DFT results

[DFT-r2SCAN] KNa2Au3P2 (space group R-3m), point defect Ge_P, site fraction 1/16: lattice constant a = 5.841 Å, lattice constant c = 18.92 Å, mean distance from the doped site to its 3 nearest neighbours = 2.522 Å, change in volume per atom = -0.560 %